scalar-relativistic LDA run on two-atom system of uncharged Zn and Br in free space, energies in the center-of-mass system, collision at zero impact parameter, lowest state found (remark: not checked against measurements) finished: minimum internuclear distance at a collision energy of 1 eV = 1.735 angstrom, minimum internuclear distance at a collision energy of 3 eV = 1.651 angstrom, minimum internuclear distance at a collision energy of 10 eV = 1.483 angstrom, minimum internuclear distance at a collision energy of 30 eV = 1.271 angstrom, minimum internuclear distance at a collision energy of 100 eV = 1.014 angstrom, minimum internuclear distance at a collision energy of 300 eV = 0.801 angstrom
scalar-relativistic r2SCAN run on an isolated pair of neutral N and S atoms, lowest electronic state found, head-on collision, by centre-of-mass energy (remark: not checked against measurements) finished: minimum internuclear distance at a collision energy of 1 eV = 1.168 angstrom, minimum internuclear distance at a collision energy of 3 eV = 1.133 angstrom, minimum internuclear distance at a collision energy of 10 eV = 1.049 angstrom, minimum internuclear distance at a collision energy of 30 eV = 0.922 angstrom, minimum internuclear distance at a collision energy of 100 eV = 0.731 angstrom, minimum internuclear distance at a collision energy of 300 eV = 0.505 angstrom
scalar-relativistic r2SCAN run on an isolated pair of neutral He and Pt atoms, lowest electronic state found, head-on collision, by centre-of-mass energy (remark: not checked against measurements; lacks spin-orbit coupling, which matters here) finished: minimum internuclear distance at a collision energy of 1 eV = 1.484 angstrom, minimum internuclear distance at a collision energy of 3 eV = 1.282 angstrom, minimum internuclear distance at a collision energy of 10 eV = 1.078 angstrom, minimum internuclear distance at a collision energy of 30 eV = 0.881 angstrom, minimum internuclear distance at a collision energy of 100 eV = 0.660 angstrom
scalar-relativistic PBE0 run on an isolated pair of neutral Ca and Y atoms, lowest electronic state found, head-on collision, by centre-of-mass energy (remark: not checked against measurements) finished: minimum internuclear distance at a collision energy of 1 eV = 2.402 angstrom, minimum internuclear distance at a collision energy of 3 eV = 2.055 angstrom, minimum internuclear distance at a collision energy of 10 eV = 1.698 angstrom, minimum internuclear distance at a collision energy of 30 eV = 1.398 angstrom, minimum internuclear distance at a collision energy of 100 eV = 1.078 angstrom, minimum internuclear distance at a collision energy of 300 eV = 0.816 angstrom
scalar-relativistic r2SCAN run on two-atom system of uncharged Be and Br in free space, energies in the center-of-mass system, collision at zero impact parameter, lowest state found (remark: not checked against measurements) finished: minimum internuclear distance at a collision energy of 1 eV = 1.430 angstrom, minimum internuclear distance at a collision energy of 3 eV = 1.367 angstrom, minimum internuclear distance at a collision energy of 10 eV = 1.224 angstrom, minimum internuclear distance at a collision energy of 30 eV = 1.019 angstrom, minimum internuclear distance at a collision energy of 100 eV = 0.738 angstrom, minimum internuclear distance at a collision energy of 300 eV = 0.520 angstrom
scalar-relativistic r2SCAN run on two-atom system of uncharged Mo and Te in free space, energies in the center-of-mass system, collision at zero impact parameter, lowest state found (remark: not checked against measurements) finished: minimum internuclear distance at a collision energy of 1 eV = 2.009 angstrom, minimum internuclear distance at a collision energy of 3 eV = 1.925 angstrom, minimum internuclear distance at a collision energy of 10 eV = 1.756 angstrom, minimum internuclear distance at a collision energy of 30 eV = 1.534 angstrom, minimum internuclear distance at a collision energy of 100 eV = 1.236 angstrom, minimum internuclear distance at a collision energy of 300 eV = 0.963 angstrom
scalar-relativistic Hartree-Fock run on an isolated pair of neutral Na and Fe atoms, lowest electronic state found, head-on collision, by centre-of-mass energy (remark: not checked against measurements) finished: minimum internuclear distance at a collision energy of 1 eV = 2.396 angstrom, minimum internuclear distance at a collision energy of 3 eV = 1.953 angstrom, minimum internuclear distance at a collision energy of 10 eV = 1.466 angstrom, minimum internuclear distance at a collision energy of 30 eV = 1.156 angstrom, minimum internuclear distance at a collision energy of 100 eV = 0.871 angstrom, minimum internuclear distance at a collision energy of 300 eV = 0.618 angstrom
scalar-relativistic PBE0 run on two-atom system of uncharged Os and Au in free space, energies in the center-of-mass system, collision at zero impact parameter, lowest state found (remark: not checked against measurements; lacks spin-orbit coupling, which matters here) finished: minimum internuclear distance at a collision energy of 1 eV = 2.009 angstrom, minimum internuclear distance at a collision energy of 3 eV = 1.914 angstrom, minimum internuclear distance at a collision energy of 10 eV = 1.734 angstrom, minimum internuclear distance at a collision energy of 30 eV = 1.513 angstrom, minimum internuclear distance at a collision energy of 100 eV = 1.249 angstrom
scalar-relativistic MP2 run on two-atom system of uncharged Kr and Nb in free space, energies in the center-of-mass system, collision at zero impact parameter, lowest state found (remark: not checked against measurements) finished: minimum internuclear distance at a collision energy of 1000 eV = 0.636 angstrom, minimum internuclear distance at a collision energy of 3000 eV = 0.458 angstrom
scalar-relativistic CCSD(T) run on an isolated pair of neutral F and Os atoms, lowest electronic state found, head-on collision, by centre-of-mass energy (remark: not checked against measurements) finished: minimum internuclear distance at a collision energy of 300 eV = 0.698 angstrom
scalar-relativistic ωB97M-V run on two-atom system of uncharged C and Cs in free space, energies in the center-of-mass system, collision at zero impact parameter, lowest state found (remark: not checked against measurements) finished: minimum internuclear distance at a collision energy of 1 eV = 1.819 angstrom, minimum internuclear distance at a collision energy of 3 eV = 1.659 angstrom, minimum internuclear distance at a collision energy of 10 eV = 1.422 angstrom, minimum internuclear distance at a collision energy of 30 eV = 1.187 angstrom, minimum internuclear distance at a collision energy of 100 eV = 0.916 angstrom, minimum internuclear distance at a collision energy of 300 eV = 0.662 angstrom
scalar-relativistic LDA run on two-atom system of uncharged Pb and Bi in free space, energies in the center-of-mass system, collision at zero impact parameter, lowest state found (remark: not checked against measurements) finished: minimum internuclear distance at a collision energy of 300 eV = 1.089 angstrom, minimum internuclear distance at a collision energy of 1000 eV = 0.828 angstrom, minimum internuclear distance at a collision energy of 3000 eV = 0.616 angstrom
scalar-relativistic ωB97M-V run on an isolated pair of neutral N and Zr atoms, lowest electronic state found, head-on collision, by centre-of-mass energy (remark: not checked against measurements) finished: minimum internuclear distance at a collision energy of 1000 eV = 0.4157 angstrom, minimum internuclear distance at a collision energy of 3000 eV = 0.2682 angstrom
scalar-relativistic ωB97M-V run on two-atom system of uncharged Ga and I in free space, energies in the center-of-mass system, collision at zero impact parameter, lowest state found (remark: not checked against measurements) finished: minimum internuclear distance at a collision energy of 1 eV = 1.900 angstrom, minimum internuclear distance at a collision energy of 3 eV = 1.821 angstrom, minimum internuclear distance at a collision energy of 10 eV = 1.648 angstrom, minimum internuclear distance at a collision energy of 30 eV = 1.418 angstrom, minimum internuclear distance at a collision energy of 100 eV = 1.133 angstrom, minimum internuclear distance at a collision energy of 300 eV = 0.894 angstrom
scalar-relativistic CCSD(T) run on two-atom system of uncharged Sr and Rh in free space, energies in the center-of-mass system, collision at zero impact parameter, lowest state found (remark: not checked against measurements; less sure, as one determinant describes the pair poorly) finished: minimum internuclear distance at a collision energy of 1 eV = 1.798 angstrom, minimum internuclear distance at a collision energy of 3 eV = 1.711 angstrom
scalar-relativistic Hartree-Fock run on an isolated pair of neutral Cu and I atoms, lowest electronic state found, head-on collision, by centre-of-mass energy (remark: not checked against measurements) finished: minimum internuclear distance at a collision energy of 1000 eV = 0.637 angstrom, minimum internuclear distance at a collision energy of 3000 eV = 0.4569 angstrom
scalar-relativistic CCSD(T) run on two-atom system of uncharged Mn and Te in free space, energies in the center-of-mass system, collision at zero impact parameter, lowest state found (remark: not checked against measurements) finished: minimum internuclear distance at a collision energy of 1 eV = 1.932 angstrom, minimum internuclear distance at a collision energy of 3 eV = 1.834 angstrom, minimum internuclear distance at a collision energy of 10 eV = 1.644 angstrom, minimum internuclear distance at a collision energy of 100 eV = 1.122 angstrom, minimum internuclear distance at a collision energy of 300 eV = 0.866 angstrom, minimum internuclear distance at a collision energy of 1000 eV = 0.617 angstrom
scalar-relativistic PBE0 run on an isolated pair of neutral He and Mg atoms, lowest electronic state found, head-on collision, by centre-of-mass energy (remark: not checked against measurements) finished: minimum internuclear distance at a collision energy of 1000 eV = 0.1528 angstrom, minimum internuclear distance at a collision energy of 3000 eV = 0.0742 angstrom
scalar-relativistic Hartree-Fock run on two-atom system of uncharged Y and Ba in free space, energies in the center-of-mass system, collision at zero impact parameter, lowest state found (remark: not checked against measurements) finished: minimum internuclear distance at a collision energy of 1 eV = 2.703 angstrom, minimum internuclear distance at a collision energy of 3 eV = 2.382 angstrom, minimum internuclear distance at a collision energy of 10 eV = 1.993 angstrom, minimum internuclear distance at a collision energy of 30 eV = 1.653 angstrom, minimum internuclear distance at a collision energy of 100 eV = 1.295 angstrom, minimum internuclear distance at a collision energy of 300 eV = 0.987 angstrom
scalar-relativistic LDA run on two-atom system of uncharged Ag and Hf in free space, energies in the center-of-mass system, collision at zero impact parameter, lowest state found (remark: not checked against measurements; lacks spin-orbit coupling, which matters here) finished: minimum internuclear distance at a collision energy of 1 eV = 1.955 angstrom, minimum internuclear distance at a collision energy of 3 eV = 1.853 angstrom, minimum internuclear distance at a collision energy of 10 eV = 1.663 angstrom, minimum internuclear distance at a collision energy of 30 eV = 1.441 angstrom, minimum internuclear distance at a collision energy of 100 eV = 1.181 angstrom
scalar-relativistic LDA run on two-atom system of uncharged Cl and K in free space, energies in the center-of-mass system, collision at zero impact parameter, lowest state found (remark: not checked against measurements) finished: minimum internuclear distance at a collision energy of 1000 eV = 0.4519 angstrom, minimum internuclear distance at a collision energy of 3000 eV = 0.292 angstrom
scalar-relativistic Hartree-Fock run on two-atom system of uncharged Cu and Mo in free space, energies in the center-of-mass system, collision at zero impact parameter, lowest state found (remark: not checked against measurements) finished: minimum internuclear distance at a collision energy of 3 eV = 1.952 angstrom, minimum internuclear distance at a collision energy of 10 eV = 1.627 angstrom, minimum internuclear distance at a collision energy of 30 eV = 1.332 angstrom, minimum internuclear distance at a collision energy of 100 eV = 1.043 angstrom, minimum internuclear distance at a collision energy of 300 eV = 0.813 angstrom, minimum internuclear distance at a collision energy of 1000 eV = 0.605 angstrom
scalar-relativistic Hartree-Fock run on two-atom system of uncharged Ni and Ge in free space, energies in the center-of-mass system, collision at zero impact parameter, lowest state found (remark: not checked against measurements) finished: minimum internuclear distance at a collision energy of 1000 eV = 0.554 angstrom, minimum internuclear distance at a collision energy of 3000 eV = 0.3892 angstrom
scalar-relativistic MP2 run on two-atom system of uncharged Ca and Hg in free space, energies in the center-of-mass system, collision at zero impact parameter, lowest state found (remark: not checked against measurements) finished: minimum internuclear distance at a collision energy of 1 eV = 2.520 angstrom, minimum internuclear distance at a collision energy of 3 eV = 2.197 angstrom, minimum internuclear distance at a collision energy of 10 eV = 1.800 angstrom, minimum internuclear distance at a collision energy of 30 eV = 1.458 angstrom, minimum internuclear distance at a collision energy of 100 eV = 1.133 angstrom
scalar-relativistic Hartree-Fock run on two-atom system of uncharged Rb and In in free space, energies in the center-of-mass system, collision at zero impact parameter, lowest state found (remark: not checked against measurements) finished: minimum internuclear distance at a collision energy of 1000 eV = 0.684 angstrom, minimum internuclear distance at a collision energy of 3000 eV = 0.4802 angstrom
scalar-relativistic Hartree-Fock run on two-atom system of uncharged He and As in free space, energies in the center-of-mass system, collision at zero impact parameter, lowest state found (remark: not checked against measurements) finished: minimum internuclear distance at a collision energy of 1000 eV = 0.2316 angstrom, minimum internuclear distance at a collision energy of 3000 eV = 0.1319 angstrom
scalar-relativistic PBE0 run on an isolated pair of neutral Lu and Bi atoms, lowest electronic state found, head-on collision, by centre-of-mass energy (remark: not checked against measurements; lacks spin-orbit coupling, which matters here) finished: minimum internuclear distance at a collision energy of 1 eV = 2.150 angstrom, minimum internuclear distance at a collision energy of 3 eV = 2.048 angstrom, minimum internuclear distance at a collision energy of 10 eV = 1.844 angstrom, minimum internuclear distance at a collision energy of 30 eV = 1.592 angstrom, minimum internuclear distance at a collision energy of 100 eV = 1.292 angstrom
scalar-relativistic CCSD(T) run on two-atom system of uncharged He and Zr in free space, energies in the center-of-mass system, collision at zero impact parameter, lowest state found (remark: not checked against measurements) finished: minimum internuclear distance at a collision energy of 1000 eV = 0.2559 angstrom, minimum internuclear distance at a collision energy of 3000 eV = 0.1446 angstrom
scalar-relativistic r2SCAN run on an isolated pair of neutral Li and Cl atoms, lowest electronic state found, head-on collision, by centre-of-mass energy (remark: not checked against measurements) finished: minimum internuclear distance at a collision energy of 1000 eV = 0.2298 angstrom, minimum internuclear distance at a collision energy of 3000 eV = 0.120 angstrom
scalar-relativistic r2SCAN run on two-atom system of uncharged C and Bi in free space, energies in the center-of-mass system, collision at zero impact parameter, lowest state found (remark: not checked against measurements) finished: minimum internuclear distance at a collision energy of 300 eV = 0.685 angstrom, minimum internuclear distance at a collision energy of 1000 eV = 0.4688 angstrom, minimum internuclear distance at a collision energy of 3000 eV = 0.3095 angstrom
scalar-relativistic MP2 run on two-atom system of uncharged Zn and Sr in free space, energies in the center-of-mass system, collision at zero impact parameter, lowest state found (remark: not checked against measurements; less sure, as one determinant describes the pair poorly) finished: minimum internuclear distance at a collision energy of 10 eV = 1.731 angstrom, minimum internuclear distance at a collision energy of 30 eV = 1.371 angstrom
scalar-relativistic ωB97M-V run on two-atom system of uncharged K and Sr in free space, energies in the center-of-mass system, collision at zero impact parameter, lowest state found (remark: not checked against measurements) finished: minimum internuclear distance at a collision energy of 1000 eV = 0.550 angstrom, minimum internuclear distance at a collision energy of 3000 eV = 0.3767 angstrom